Relaxed structures from a DFT study of B on Ga's site next to Zn on Ga's site in GaN (P63mc)

They can include metastable forms and reference structures, such as a clean host or a free molecule. Learned potentials proposed many of the starting structures, and made any amorphous part.

A periodic cell (BGa148N150Zn, charge -1), relaxed in DD-r2SCAN (18.4% exact exchange):
300
Lattice="15.8551 0 0 -7.9275 13.7309 0 0 0 15.4707" pbc="T T T"
Zn -1.62 4.511 0.001
Ga 11.144 4.483 -0.001
Ga 4.758 4.573 0
Ga 7.933 4.573 0.001
Ga 3.165 7.322 -0.002
Ga 6.347 7.323 0
Ga -4.76 10.071 0.001
Ga 4.757 10.073 0.001
Ga -6.358 12.825 0.002
Ga -3.175 12.817 -0.001
Ga 0.011 12.821 0.001
Ga 3.216 12.868 0.003
Ga 6.289 12.883 -0.001
N 12.674 1.829 1.675
N -0.008 1.834 1.939
N 3.165 1.829 1.941
N 6.343 1.829 1.943
N 9.514 1.833 1.939
N 1.589 4.578 1.944
N 4.758 4.576 1.946
N 7.925 4.577 1.946
N 11.095 4.569 1.941
N -3.173 7.326 1.946
N -0.001 7.325 1.944
N 3.171 7.324 1.945
N 6.344 7.323 1.946
N 9.516 7.32 1.943
N -4.759 10.072 1.947
N -1.587 10.071 1.944
N 1.587 10.075 1.944
N 4.757 10.068 1.945
N 7.926 10.073 1.943
N -6.345 12.816 1.946
N -3.173 12.815 1.945
N -0.001 12.816 1.945
N 3.174 12.815 1.942
N 6.334 12.818 1.939
N -1.585 4.576 2.014
Ga 11.132 0.937 2.502
Ga 14.231 0.942 2.496
Ga 12.698 3.632 2.496
Ga 1.57 0.921 2.567
Ga 4.752 0.917 2.572
Ga 7.934 0.916 2.571
Ga -0.012 3.672 2.568
Ga 3.165 3.663 2.574
Ga 6.342 3.661 2.577
Ga 9.515 3.663 2.572
Ga -1.589 6.39 2.569
Ga 1.579 6.406 2.572
Ga 4.755 6.407 2.576
Ga 7.93 6.407 2.576
Ga 11.107 6.397 2.567
Ga -3.172 9.149 2.575
Ga 0 9.15 2.572
Ga 3.169 9.154 2.576
Ga 6.342 9.154 2.577
Ga 9.512 9.152 2.573
Ga -4.761 11.902 2.577
Ga -1.586 11.9 2.576
Ga 1.589 11.906 2.573
Ga 4.756 11.9 2.573
Ga 7.92 11.908 2.57
N 1.581 0.914 4.517
N 4.755 0.916 4.521
N 7.929 0.915 4.518
N 11.111 0.922 4.471
N 14.251 0.924 4.468
N 12.675 3.639 4.48
N 0.008 3.658 4.525
N 3.172 3.661 4.523
N 6.342 3.661 4.524
N 9.508 3.661 4.517
N -1.588 6.415 4.529
N 1.585 6.408 4.523
N 4.757 6.408 4.523
N 7.927 6.407 4.524
N 11.099 6.405 4.518
N -3.173 9.156 4.524
N 0.001 9.157 4.522
N 3.171 9.155 4.523
N 6.341 9.154 4.524
N 9.51 9.153 4.522
N -4.759 11.901 4.524
N -1.586 11.901 4.523
N 1.586 11.903 4.52
N 4.755 11.897 4.517
N 7.924 11.902 4.518
Ga -0.013 1.83 5.132
Ga 9.523 1.829 5.133
Ga 12.682 1.832 5.142
Ga -1.594 4.569 5.118
Ga 11.106 4.567 5.134
Ga 3.173 12.826 5.133
Ga 6.337 12.828 5.132
Ga 3.165 1.83 5.152
Ga 6.343 1.829 5.154
Ga 1.582 4.575 5.155
Ga 4.755 4.576 5.155
Ga 7.929 4.575 5.156
Ga -3.171 7.321 5.154
Ga -0.004 7.322 5.154
Ga 3.168 7.322 5.154
Ga 6.343 7.323 5.156
Ga 9.517 7.32 5.154
Ga -4.758 10.069 5.155
Ga -1.586 10.068 5.154
Ga 1.585 10.072 5.154
Ga 4.756 10.071 5.156
Ga 7.926 10.072 5.154
Ga -6.346 12.818 5.152
Ga -3.173 12.817 5.155
Ga 0 12.817 5.154
N -0.006 1.827 7.085
N 3.168 1.829 7.1
N 6.342 1.829 7.102
N 9.515 1.829 7.085
N 12.682 1.828 7.089
N -1.59 4.574 7.079
N 1.584 4.576 7.103
N 4.757 4.576 7.102
N 7.93 4.575 7.104
N 11.099 4.574 7.087
N -3.174 7.322 7.103
N -0.001 7.324 7.103
N 3.171 7.324 7.101
N 6.343 7.323 7.103
N 9.514 7.322 7.101
N -4.759 10.07 7.102
N -1.587 10.07 7.101
N 1.585 10.072 7.102
N 4.756 10.072 7.103
N 7.927 10.071 7.102
N -6.345 12.816 7.101
N -3.172 12.816 7.102
N 0 12.816 7.102
N 3.171 12.819 7.085
N 6.34 12.818 7.084
Ga 1.578 0.918 7.733
Ga 4.754 0.916 7.737
Ga 7.932 0.918 7.734
Ga 11.098 0.915 7.727
Ga 14.268 0.915 7.725
Ga -0.01 3.659 7.727
Ga 3.169 3.66 7.735
Ga 6.343 3.66 7.736
Ga 9.52 3.658 7.733
Ga 12.685 3.662 7.723
Ga -1.587 6.399 7.73
Ga 1.584 6.407 7.734
Ga 4.756 6.407 7.735
Ga 7.929 6.407 7.736
Ga 11.099 6.4 7.734
Ga -3.172 9.152 7.735
Ga -0.001 9.153 7.736
Ga 3.17 9.155 7.735
Ga 6.342 9.155 7.736
Ga 9.512 9.153 7.736
Ga -4.76 11.901 7.735
Ga -1.586 11.9 7.736
Ga 1.589 11.903 7.734
Ga 4.756 11.907 7.731
Ga 7.921 11.904 7.733
N 1.578 0.918 9.68
N 4.755 0.916 9.683
N 7.933 0.918 9.684
N 11.096 0.914 9.668
N 14.268 0.913 9.665
N -0.008 3.658 9.679
N 3.171 3.66 9.679
N 6.343 3.66 9.681
N 9.52 3.656 9.684
N 12.684 3.66 9.665
N -1.587 6.399 9.678
N 1.586 6.408 9.676
N 4.757 6.407 9.68
N 7.929 6.406 9.682
N 11.098 6.398 9.682
N -3.172 9.153 9.679
N 0 9.155 9.681
N 3.17 9.155 9.681
N 6.342 9.154 9.682
N 9.511 9.152 9.683
N -4.76 11.901 9.681
N -1.586 11.901 9.682
N 1.591 11.904 9.683
N 4.756 11.907 9.683
N 7.92 11.903 9.682
Ga -0.014 1.828 10.326
Ga 3.165 1.83 10.318
Ga 6.344 1.829 10.318
Ga 9.524 1.827 10.329
Ga 12.684 1.831 10.297
Ga -1.596 4.568 10.336
Ga 1.58 4.575 10.31
Ga 4.755 4.575 10.315
Ga 7.932 4.573 10.314
Ga 11.111 4.567 10.332
Ga -3.171 7.318 10.315
Ga -0.004 7.319 10.315
Ga 3.169 7.322 10.315
Ga 6.343 7.322 10.315
Ga 9.518 7.318 10.319
Ga -4.757 10.068 10.317
Ga -1.587 10.067 10.317
Ga 1.585 10.071 10.317
Ga 4.756 10.073 10.313
Ga 7.927 10.072 10.318
Ga -6.346 12.818 10.316
Ga -3.173 12.815 10.317
Ga 0.002 12.816 10.316
Ga 3.172 12.827 10.327
Ga 6.339 12.828 10.328
N 12.682 1.823 12.215
N 1.586 4.578 12.247
N -0.027 1.819 12.27
N 3.162 1.828 12.264
N 6.347 1.827 12.264
N 9.535 1.821 12.281
N -1.607 4.559 12.281
N 4.758 4.575 12.259
N 7.932 4.573 12.258
N 11.119 4.556 12.28
N -3.175 7.322 12.252
N -0.001 7.321 12.253
N 3.172 7.324 12.259
N 6.344 7.323 12.26
N 9.52 7.317 12.265
N -4.758 10.07 12.26
N -1.587 10.069 12.261
N 1.587 10.076 12.262
N 4.757 10.072 12.257
N 7.927 10.075 12.264
N -6.346 12.817 12.26
N -3.173 12.815 12.261
N 0.001 12.816 12.261
N 3.175 12.836 12.279
N 6.336 12.837 12.28
Ga 1.564 0.919 12.903
Ga 4.752 0.917 12.896
Ga 7.94 0.916 12.899
Ga 11.146 0.94 12.946
Ga 14.222 0.945 12.944
Ga -0.002 3.661 12.911
Ga 3.164 3.664 12.896
Ga 6.344 3.661 12.895
Ga 9.52 3.66 12.901
Ga -1.591 6.398 12.914
Ga 1.58 6.404 12.894
Ga 4.756 6.407 12.895
Ga 7.931 6.404 12.895
Ga 11.112 6.389 12.901
Ga -3.172 9.146 12.897
Ga 0 9.149 12.898
Ga 3.17 9.155 12.894
Ga 6.342 9.155 12.893
Ga 9.514 9.151 12.896
Ga -4.762 11.901 12.895
Ga -1.585 11.899 12.895
Ga 1.592 11.91 12.899
Ga 4.756 11.902 12.897
Ga 7.919 11.912 12.899
Ga 12.689 3.596 12.972
N 1.535 0.914 14.844
N 4.754 0.919 14.841
N 7.972 0.922 14.843
N 0.058 3.634 14.809
N 3.182 3.663 14.837
N 6.346 3.66 14.838
N 9.503 3.659 14.837
N -1.596 6.441 14.82
N 1.587 6.409 14.836
N 4.76 6.409 14.839
N 7.931 6.405 14.838
N 11.12 6.352 14.844
N 9.508 9.149 14.842
N -3.181 9.159 14.84
N 0.011 9.167 14.84
N 3.174 9.158 14.837
N 6.342 9.155 14.837
N -4.768 11.905 14.84
N -1.581 11.906 14.84
N 1.616 11.938 14.843
N 4.756 11.896 14.835
N 7.892 11.937 14.844
N 11.303 1.018 14.92
N 14.038 1.041 14.915
N 12.619 3.339 14.907
Ga 3.143 1.833 15.464
Ga 6.358 1.83 15.468
Ga 9.587 1.842 15.469
B 12.659 1.845 15.453
Ga -0.085 1.867 15.466
Ga 1.57 4.567 15.464
Ga -3.156 7.305 15.467
Ga -0.021 7.306 15.463
Ga 9.533 7.299 15.468
Ga -1.586 10.065 15.468
Ga 1.594 10.087 15.469
Ga 7.919 10.086 15.469

A periodic cell (BGa148N150Zn, net moment 1 μB), relaxed in r2SCAN:
300
Lattice="15.919 0 0 -7.9595 13.7863 0 0 0 15.5531" pbc="T T T"
Ga 6.373 1.843 0.003
Ga 9.533 1.874 0.023
Zn -1.622 4.524 0.025
Ga 4.77 4.6 0.001
Ga 7.939 4.608 0.009
Ga 11.125 4.573 0.024
Ga -3.164 7.339 0.003
Ga 9.562 7.335 0.003
Ga 3.173 7.355 0
Ga 6.362 7.356 0.001
Ga -4.769 10.104 0.002
Ga -1.588 10.105 0
Ga 1.601 10.131 0.001
Ga 4.771 10.109 0
Ga 7.968 10.088 0
Ga 6.377 12.815 0.001
Ga -3.176 12.864 0
Ga 0.01 12.869 0.009
Ga 3.235 12.924 0.03
B 12.291 2.066 0.155
N 12.628 1.88 1.656
N -0.015 1.849 1.936
N 3.173 1.84 1.95
N -6.374 12.869 1.947
N 6.35 12.872 1.938
N 6.358 1.842 1.955
N 9.524 1.849 1.962
N -1.603 4.596 2.028
N 1.587 4.598 1.951
N 4.769 4.599 1.955
N 7.944 4.603 1.96
N 11.117 4.606 1.964
N -3.191 7.357 1.959
N -0.007 7.355 1.954
N 3.178 7.357 1.954
N 6.361 7.358 1.955
N 9.545 7.356 1.956
N -4.78 10.112 1.955
N -1.595 10.112 1.955
N 1.589 10.118 1.955
N 4.771 10.114 1.952
N 7.953 10.116 1.952
N -3.188 12.869 1.953
N -0.005 12.871 1.96
N 3.18 12.872 1.966
Ga 14.28 0.95 2.472
Ga 12.73 3.693 2.545
Ga 1.576 0.922 2.584
Ga 4.764 0.921 2.592
Ga 7.94 0.919 2.603
Ga 11.123 0.929 2.556
Ga -0.017 3.694 2.588
Ga 3.172 3.682 2.589
Ga 6.355 3.68 2.599
Ga 9.532 3.689 2.607
Ga -1.598 6.424 2.592
Ga 1.581 6.435 2.589
Ga 4.767 6.437 2.593
Ga 7.952 6.441 2.598
Ga 11.141 6.444 2.599
Ga -3.186 9.19 2.594
Ga -0.004 9.188 2.59
Ga 3.177 9.192 2.594
Ga 6.362 9.194 2.593
Ga 9.548 9.195 2.593
Ga -4.78 11.949 2.591
Ga -1.597 11.947 2.595
Ga 1.583 11.949 2.597
Ga 4.768 11.945 2.597
Ga 7.955 11.957 2.587
N 1.58 0.92 4.536
N 4.769 0.921 4.546
N 11.142 0.93 4.509
N 14.29 0.938 4.456
N 0.001 3.677 4.548
N 3.179 3.679 4.544
N 12.715 3.661 4.514
N 1.587 6.436 4.546
N 4.771 6.437 4.547
N -3.188 9.194 4.549
N -0.002 9.194 4.547
N 3.18 9.195 4.547
N 6.362 9.194 4.546
N 9.546 9.194 4.546
N 4.768 11.95 4.542
N -4.78 11.95 4.543
N -1.595 11.95 4.549
N 1.587 11.953 4.548
N 7.95 11.955 4.537
N 7.953 0.92 4.553
N 6.362 3.678 4.551
N 9.539 3.68 4.553
N -1.599 6.443 4.556
N 7.954 6.437 4.551
N 11.139 6.436 4.552
Ga -0.022 1.84 5.151
Ga 3.174 1.841 5.179
Ga 6.36 1.84 5.191
Ga 9.547 1.842 5.18
Ga 12.725 1.844 5.175
Ga -1.604 4.594 5.156
Ga 1.585 4.597 5.184
Ga 4.768 4.598 5.186
Ga 7.951 4.599 5.194
Ga 11.139 4.594 5.179
Ga -3.186 7.355 5.192
Ga -0.007 7.353 5.188
Ga 3.177 7.354 5.184
Ga 6.362 7.355 5.187
Ga 9.548 7.354 5.19
Ga -4.779 10.112 5.185
Ga -1.595 10.11 5.187
Ga 1.587 10.112 5.188
Ga 4.771 10.112 5.187
Ga 7.954 10.115 5.181
Ga -6.372 12.87 5.176
Ga -3.188 12.869 5.185
Ga -0.005 12.868 5.192
Ga 3.178 12.876 5.173
Ga 6.356 12.887 5.151
N -0.01 1.835 7.113
N 3.182 1.839 7.132
N 6.368 1.838 7.144
N 9.553 1.839 7.136
N 12.732 1.837 7.127
N -1.602 4.593 7.12
N 1.588 4.596 7.138
N 4.773 4.597 7.139
N 7.959 4.595 7.147
N 11.142 4.592 7.136
N -3.187 7.351 7.147
N -0.004 7.353 7.143
N 3.181 7.355 7.138
N 6.365 7.354 7.14
N 9.55 7.351 7.143
N -4.777 10.109 7.138
N -1.593 10.11 7.141
N 1.59 10.114 7.143
N 4.773 10.114 7.139
N 7.958 10.11 7.134
N -6.368 12.866 7.128
N -3.184 12.867 7.138
N 0 12.869 7.146
N 3.181 12.874 7.128
N 6.364 12.874 7.112
Ga 1.587 0.92 7.76
Ga 4.773 0.919 7.777
Ga 7.962 0.922 7.784
Ga 11.142 0.921 7.777
Ga 14.325 0.919 7.765
Ga -0.011 3.677 7.763
Ga 3.179 3.677 7.774
Ga 6.364 3.678 7.781
Ga 9.554 3.676 7.785
Ga 12.735 3.677 7.774
Ga -1.594 6.425 7.78
Ga 1.588 6.434 7.777
Ga 4.772 6.435 7.778
Ga 7.957 6.435 7.781
Ga 11.142 6.428 7.783
Ga -3.184 9.189 7.78
Ga -0.002 9.19 7.782
Ga 3.181 9.192 7.779
Ga 6.365 9.193 7.776
Ga 9.551 9.19 7.777
Ga -4.777 11.947 7.774
Ga -1.593 11.947 7.78
Ga 1.595 11.952 7.783
Ga 4.772 11.955 7.767
Ga 7.957 11.95 7.761
N 1.599 0.916 9.713
N 4.781 0.918 9.73
N 7.97 0.922 9.742
N 11.148 0.921 9.732
N 14.333 0.913 9.718
N -0.008 3.679 9.723
N 3.184 3.675 9.726
N 6.368 3.676 9.734
N 9.557 3.672 9.745
N 12.736 3.668 9.729
N -1.592 6.419 9.738
N 1.592 6.435 9.728
N 4.775 6.434 9.731
N 7.96 6.433 9.734
N 11.145 6.42 9.74
N -3.181 9.187 9.732
N 0.002 9.191 9.735
N 3.183 9.192 9.733
N 6.367 9.191 9.729
N 9.555 9.184 9.73
N -4.771 11.945 9.727
N -1.587 11.947 9.734
N 7.964 11.943 9.715
N 1.602 11.955 9.742
N 4.77 11.952 9.727
Ga 0.01 1.84 10.348
Ga 3.187 1.838 10.363
Ga 6.372 1.839 10.372
Ga 9.564 1.836 10.391
Ga 12.745 1.834 10.359
Ga -1.602 4.583 10.4
Ga 1.589 4.595 10.363
Ga 4.773 4.596 10.369
Ga 7.961 4.594 10.372
Ga 11.155 4.583 10.393
Ga -3.181 7.346 10.374
Ga -0.003 7.348 10.374
Ga 9.556 7.345 10.373
Ga 3.181 7.352 10.371
Ga 6.366 7.352 10.37
Ga -4.772 10.106 10.369
Ga -1.59 10.107 10.374
Ga 1.592 10.112 10.376
Ga 4.775 10.111 10.366
Ga 7.964 10.105 10.363
Ga -6.364 12.866 10.358
Ga -3.18 12.866 10.369
Ga 0.004 12.867 10.375
Ga 3.189 12.88 10.39
Ga 6.373 12.858 10.35
N 0.023 1.834 12.291
N 3.195 1.838 12.317
N 6.381 1.838 12.327
N 12.766 1.814 12.311
N 1.593 4.597 12.31
N 4.777 4.596 12.322
N 7.961 4.594 12.325
N -3.184 7.346 12.32
N -0.003 7.348 12.322
N 9.56 7.338 12.328
N 3.183 7.355 12.323
N 6.368 7.352 12.323
N -4.771 10.104 12.322
N -1.589 10.108 12.326
N 1.595 10.122 12.331
N 4.776 10.113 12.321
N 7.968 10.098 12.317
N 6.38 12.845 12.301
N -6.359 12.861 12.313
N -3.176 12.865 12.323
N 0.008 12.868 12.329
N 9.583 1.833 12.359
N -1.621 4.563 12.367
N 11.166 4.566 12.358
N 3.196 12.902 12.363
Ga 1.604 0.916 12.949
Ga 14.358 0.905 12.902
Ga 7.973 11.936 12.948
Ga 4.784 0.918 12.959
Ga 7.973 0.918 12.964
Ga 11.198 0.956 13.022
Ga 0.007 3.67 12.972
Ga 3.18 3.679 12.96
Ga 6.366 3.678 12.963
Ga 9.549 3.681 12.974
Ga -1.596 6.42 12.99
Ga 1.588 6.431 12.962
Ga 4.773 6.435 12.962
Ga 7.96 6.433 12.963
Ga 11.158 6.417 12.965
Ga -3.179 9.181 12.966
Ga 0.003 9.185 12.968
Ga 3.184 9.192 12.962
Ga 6.369 9.19 12.958
Ga 9.561 9.179 12.959
Ga -4.768 11.942 12.958
Ga -1.585 11.944 12.964
Ga 4.784 11.949 12.958
Ga 1.604 11.961 12.974
Ga 12.73 3.602 13.05
N 14.547 0.793 14.822
N 1.621 0.9 14.904
N 4.79 0.917 14.913
N 7.986 0.922 14.92
N 0.05 3.648 14.885
N 3.192 3.679 14.912
N 6.363 3.678 14.916
N 9.522 3.689 14.925
N -1.606 6.448 14.907
N 1.59 6.437 14.913
N 4.773 6.439 14.916
N 7.957 6.439 14.917
N 11.16 6.398 14.92
N -3.185 9.191 14.918
N 0.014 9.204 14.92
N 3.184 9.198 14.915
N 6.366 9.195 14.913
N 9.562 9.175 14.914
N -4.766 11.942 14.912
N 7.98 11.925 14.904
N -1.578 11.951 14.918
N 1.634 12.001 14.93
N 4.777 11.955 14.912
N 11.323 1.074 15.044
N 12.604 3.354 15.029
Ga 3.198 1.845 15.549
Ga 0.05 1.879 15.547
Ga 1.577 4.595 15.545
Ga -0.024 7.335 15.548
Ga -6.355 12.86 15.548

A periodic cell (BGa148N150Zn, charge -1), relaxed in r2SCAN:
300
Lattice="15.919 0 0 -7.9595 13.7863 0 0 0 15.5531" pbc="T T T"
Ga 9.627 1.849 -0.001
Zn -1.628 4.529 0.003
Ga 11.191 4.501 0
Ga 4.777 4.592 0.001
Ga 7.965 4.591 0.002
Ga 3.177 7.351 -0.001
Ga 6.372 7.353 0.001
Ga -4.779 10.111 0.002
Ga 1.601 10.128 -0.001
Ga 4.776 10.113 0.001
Ga 7.951 10.126 -0.001
Ga -6.384 12.877 0.002
Ga -3.188 12.869 0
Ga 0.011 12.873 0.002
Ga 3.229 12.921 0.003
Ga 6.315 12.935 0
N 12.725 1.836 1.679
N -0.008 1.842 1.948
N 9.553 1.84 1.948
N 6.36 12.87 1.948
N 3.177 1.837 1.951
N 6.369 1.836 1.952
N -1.592 4.594 2.02
N 1.595 4.596 1.953
N 4.777 4.594 1.956
N 7.957 4.595 1.956
N 11.14 4.588 1.95
N 9.555 7.349 1.952
N -3.185 7.355 1.955
N -0.002 7.354 1.953
N 3.184 7.354 1.955
N 6.369 7.353 1.955
N -4.778 10.112 1.956
N -1.593 10.111 1.954
N 1.593 10.115 1.954
N 4.776 10.108 1.954
N 7.958 10.114 1.952
N -6.371 12.867 1.955
N -3.186 12.867 1.954
N -0.001 12.867 1.954
N 3.187 12.867 1.951
Ga 11.178 0.941 2.516
Ga 14.288 0.947 2.51
Ga 12.75 3.646 2.51
Ga 1.576 0.924 2.582
Ga 4.771 0.921 2.587
Ga 7.966 0.92 2.586
Ga -0.013 3.687 2.583
Ga 3.178 3.678 2.588
Ga 6.368 3.676 2.592
Ga 9.554 3.677 2.586
Ga -1.595 6.415 2.584
Ga 1.585 6.431 2.587
Ga 4.774 6.433 2.591
Ga 7.963 6.433 2.591
Ga 11.152 6.423 2.582
Ga -3.185 9.186 2.59
Ga 0 9.187 2.586
Ga 3.182 9.191 2.591
Ga 6.368 9.191 2.592
Ga 9.551 9.189 2.587
Ga -4.78 11.95 2.592
Ga -1.593 11.947 2.591
Ga 4.775 11.948 2.588
Ga 1.595 11.954 2.587
Ga 7.952 11.956 2.585
N 1.587 0.918 4.54
N 4.774 0.92 4.544
N 7.961 0.919 4.541
N 11.156 0.926 4.494
N 14.309 0.928 4.491
N 0.008 3.673 4.548
N 3.185 3.676 4.546
N 6.368 3.675 4.547
N 9.547 3.676 4.54
N 12.726 3.654 4.503
N 1.591 6.434 4.546
N 4.776 6.434 4.546
N 7.959 6.433 4.547
N 11.144 6.43 4.541
N -3.186 9.192 4.547
N 0.001 9.193 4.545
N 3.184 9.192 4.546
N 6.367 9.191 4.547
N 9.549 9.19 4.545
N -4.778 11.949 4.547
N -1.593 11.949 4.546
N 4.774 11.945 4.54
N 1.592 11.951 4.543
N 7.956 11.95 4.541
N -1.594 6.441 4.552
Ga -1.6 4.588 5.147
Ga -0.013 1.838 5.16
Ga 3.178 1.838 5.18
Ga 6.369 1.837 5.183
Ga 9.562 1.836 5.162
Ga 12.733 1.84 5.171
Ga 1.589 4.593 5.184
Ga 4.774 4.594 5.183
Ga 7.961 4.593 5.185
Ga 11.151 4.585 5.162
Ga 9.555 7.349 5.182
Ga -3.184 7.35 5.183
Ga -0.004 7.351 5.183
Ga 3.181 7.352 5.182
Ga 6.368 7.352 5.184
Ga -4.777 10.11 5.183
Ga -1.593 10.109 5.182
Ga 1.591 10.112 5.182
Ga 4.775 10.112 5.185
Ga 7.958 10.113 5.183
Ga -6.372 12.87 5.181
Ga -3.186 12.868 5.183
Ga 0 12.868 5.182
Ga 3.186 12.878 5.162
Ga 6.362 12.88 5.16
N -0.006 1.835 7.122
N 3.181 1.836 7.137
N 6.368 1.836 7.139
N 9.554 1.836 7.122
N 12.733 1.836 7.126
N -1.596 4.592 7.117
N 1.59 4.594 7.141
N 4.776 4.594 7.139
N 7.962 4.593 7.141
N 11.144 4.592 7.124
N -3.187 7.352 7.14
N -0.001 7.353 7.14
N 3.184 7.353 7.138
N 6.368 7.353 7.139
N 9.552 7.352 7.138
N -4.778 10.11 7.139
N -1.593 10.11 7.138
N 1.591 10.112 7.138
N 4.775 10.113 7.14
N 7.959 10.112 7.139
N -6.371 12.868 7.137
N -3.185 12.867 7.139
N 0 12.868 7.139
N 3.184 12.87 7.122
N 6.365 12.87 7.121
Ga 1.584 0.922 7.775
Ga 4.773 0.92 7.778
Ga 7.964 0.921 7.776
Ga 11.143 0.919 7.769
Ga 14.326 0.919 7.768
Ga -0.01 3.674 7.77
Ga 3.181 3.675 7.777
Ga 6.368 3.675 7.778
Ga 9.558 3.672 7.775
Ga 12.737 3.677 7.766
Ga -1.594 6.425 7.773
Ga 1.59 6.433 7.776
Ga 4.775 6.433 7.777
Ga 7.961 6.432 7.778
Ga 11.144 6.426 7.777
Ga -3.185 9.189 7.777
Ga -0.001 9.19 7.778
Ga 3.183 9.192 7.777
Ga 6.367 9.192 7.778
Ga 9.551 9.19 7.778
Ga -4.779 11.949 7.777
Ga -1.592 11.948 7.778
Ga 1.596 11.951 7.776
Ga 4.775 11.955 7.773
Ga 7.953 11.952 7.775
N 1.584 0.922 9.731
N 4.774 0.92 9.734
N 7.965 0.922 9.734
N 11.141 0.918 9.719
N 14.326 0.917 9.716
N -0.008 3.673 9.73
N 3.183 3.674 9.729
N 6.369 3.675 9.732
N 9.558 3.671 9.735
N 12.735 3.675 9.716
N -1.593 6.424 9.73
N 1.592 6.434 9.727
N 4.776 6.433 9.731
N 7.961 6.432 9.732
N 11.143 6.423 9.732
N -3.185 9.19 9.73
N 0 9.192 9.731
N 3.183 9.192 9.731
N 6.368 9.191 9.732
N 9.55 9.189 9.733
N -4.779 11.949 9.731
N -1.592 11.949 9.732
N 1.597 11.952 9.733
N 4.775 11.955 9.733
N 7.952 11.951 9.733
Ga -0.014 1.836 10.382
Ga 3.177 1.838 10.374
Ga 6.37 1.837 10.373
Ga 9.563 1.834 10.385
Ga 12.735 1.838 10.353
Ga -1.602 4.587 10.392
Ga 1.586 4.593 10.366
Ga 4.774 4.594 10.371
Ga 7.964 4.592 10.37
Ga 11.156 4.585 10.388
Ga -3.183 7.347 10.371
Ga -0.004 7.348 10.371
Ga 9.556 7.348 10.375
Ga 3.181 7.352 10.371
Ga 6.368 7.351 10.371
Ga -4.776 10.109 10.372
Ga -1.593 10.108 10.373
Ga 1.591 10.112 10.373
Ga 4.775 10.114 10.369
Ga 7.959 10.113 10.373
Ga -6.372 12.87 10.372
Ga -3.186 12.867 10.372
Ga 0.002 12.868 10.372
Ga 3.185 12.878 10.383
Ga 6.364 12.88 10.384
N -0.027 1.827 12.335
N 3.174 1.835 12.328
N 6.372 1.834 12.328
N 9.574 1.829 12.345
N 12.733 1.831 12.28
N -1.614 4.578 12.346
N 1.592 4.596 12.311
N 4.777 4.594 12.323
N 7.964 4.592 12.322
N 11.165 4.575 12.345
N 9.558 7.346 12.329
N -3.188 7.351 12.316
N -0.001 7.351 12.318
N 3.184 7.354 12.323
N 6.37 7.352 12.324
N -4.777 10.111 12.324
N -1.593 10.109 12.325
N 1.593 10.117 12.326
N 4.776 10.113 12.321
N 7.959 10.116 12.328
N -6.372 12.868 12.324
N -3.186 12.867 12.325
N 0.001 12.868 12.325
N 3.187 12.888 12.343
N 6.361 12.889 12.344
Ga 1.57 0.923 12.972
Ga 4.771 0.92 12.966
Ga 7.972 0.919 12.969
Ga 11.191 0.944 13.016
Ga 14.279 0.949 13.014
Ga 12.74 3.611 13.043
Ga -0.002 3.676 12.981
Ga 3.177 3.678 12.966
Ga 6.37 3.676 12.964
Ga 9.559 3.675 12.97
Ga -1.597 6.424 12.984
Ga 1.587 6.43 12.964
Ga 4.775 6.433 12.964
Ga 7.964 6.43 12.964
Ga 11.157 6.415 12.971
Ga -3.185 9.183 12.967
Ga 0 9.186 12.967
Ga 3.183 9.192 12.963
Ga 6.367 9.192 12.963
Ga 9.552 9.188 12.966
Ga -4.781 11.949 12.964
Ga -1.592 11.947 12.964
Ga 1.598 11.958 12.968
Ga 4.775 11.95 12.966
Ga 7.951 11.96 12.969
N 1.541 0.918 14.922
N 4.773 0.923 14.919
N 8.004 0.926 14.921
N 0.054 3.651 14.888
N 3.194 3.677 14.915
N 6.372 3.675 14.915
N 9.542 3.674 14.915
N 1.593 6.434 14.914
N 4.779 6.435 14.917
N 7.963 6.431 14.916
N 11.165 6.377 14.923
N -1.602 6.462 14.899
N -3.194 9.195 14.918
N 0.011 9.204 14.918
N 3.186 9.194 14.915
N 6.368 9.192 14.915
N 9.547 9.186 14.92
N 4.775 11.944 14.913
N -4.787 11.953 14.918
N -1.588 11.954 14.918
N 1.622 11.986 14.921
N 7.923 11.985 14.922
N 11.353 1.024 14.999
N 14.091 1.047 14.995
N 12.673 3.351 14.988
Ga 3.155 1.84 15.548
Ga -0.087 1.876 15.549
B 12.711 1.853 15.534
Ga 1.575 4.585 15.547
Ga -0.022 7.335 15.546
Ga 6.384 1.837 15.551
Ga -3.168 7.334 15.55
Ga 9.571 7.328 15.551
Ga -1.592 10.106 15.551
